With r2SCAN+rVV10, we obtain for RbRhUSe3 (space group Cmcm) a U 5f-band center vs. E_F (occupied states) of -0.97 eV, a selenium 4p occupation number per atom of 4.4 and a Se 4p-band center vs. E_F (occupied states) of -3.25 eV. With DFT-r2SCAN, we obtain for cubic Al5AgS8 (space group F-43m) a bulk modulus B of 91.7 GPa. With DFT-r2SCAN, we obtain for orthorhombic ReMo3Nb4 (space group Pmmm) a V_zz at the Re nucleus of 4.01 ×10²¹ V/m², an asymmetry parameter η of the Re EFG tensor of 0.21, an absolute value of eQV_zz/h at the rhenium nucleus of 188 MHz and a highest Re NQR frequency of 56.0 MHz. With DFT-r2SCAN, we obtain for cubic Pd7Fe (space group Fm-3m) a volume dependence of the magnetic moment, ∂ln m/∂ln V of 0.25 and a bulk modulus B of 186 GPa. With r2SCAN+U, we obtain for CsK4Pu3O12 (space group C2/m) an average atomic basin volume of cesium from Bader analysis of 28.5 Å3, an average atomic basin volume of potassium from Bader analysis of 19.7 Å3, an average atomic basin volume of plutonium from Bader analysis of 14.2 Å3 and an average atomic basin volume of oxygen from Bader analysis of 16.0 Å3. With r2SCAN+rVV10, we obtain for Y5CoTe4 (space group I4/m) an Y–Co nearest-neighbor distance of 2.58 angstrom and an Y–Te nearest-neighbor distance of 3.09 angstrom. Calculations on tetragonal ordered W0.75Mo0.25 (space group P4/mmm) with DFT-r2SCAN yield a resistivity–mean free path product along the worst axis of 8.32 ×10⁻¹⁶ Ω m². With DFT-r2SCAN, we obtain for monoclinic Np5PaS6 (space group C2/m) a magnitude of m_s(Pa) with SOC of 0.19 Bohr magnetons and a magnitude of m_s(Np) with SOC of 3.44 Bohr magnetons. With DFT-r2SCAN, we obtain for YZn (space group Pnma) a resistivity–mean free path product along the worst axis of 30.3 ×10⁻¹⁶ Ω m² and a charge-current spin polarization P_j of -6 %. Calculations on monoclinic WTl4F7 (space group C2/m) with r2SCAN+U yield a magnetic transition temperature from mean-field theory (MFT) of 118 K, a θ_CW of -118 K, a bandwidth of the spin-wave dispersion of 20 meV and a maximum spin wave speed c_max of 13 km s⁻¹. With r2SCAN+rVV10 shifted to the HSE06 gap, we obtain for triclinic C9H12O3 (space group P-1) a RI (long-wavelength limit) of 1.61, an ion-clamped dielectric constant of 2.58, a RI at 589 nm of 1.62, a birefringence in the long-wavelength limit of 0.134, a birefringence at 589 nm of 0.141 and an Abbe value of 60. With DFT-r2SCAN, we obtain for Bi6HgO4(AsO4)4 (space group P-1) a mean atoms-in-molecules (AIM) charge on Bi of 2.04 e, a mean atoms-in-molecules (AIM) charge on Hg of 1.18 e, a mean atoms-in-molecules (AIM) charge on As of 2.80 e and a mean atoms-in-molecules (AIM) charge on O of -1.23 e.